DFT results

1. germanium, As(Ge)-V(Ge) complex, at the measured lattice, charge -2, spin 1/2, about Cs symmetry, nucleus: Ge with 4 Ge at 2.45 to 2.46 Å, 4.28 Å from the atom with the most spin, mean of 2 alike: PBEsol on HSE06 geometries (remark: probably depends on the cell's size; sensitive to the k-mesh) net spin on the atom (in its Voronoi cell) 0.018 electrons
2. indium phosphide, N(P)-V(P) complex, charge 0, spin 1/2, about C1 symmetry, nucleus: In with 4 P at 2.56 to 2.57 Å, 4.27 Å from the atom with the most spin: DD-PBE0 on HSE06 geometries (remark: this charge is never the stable one) net spin on the atom (in its Voronoi cell) 0.014 electrons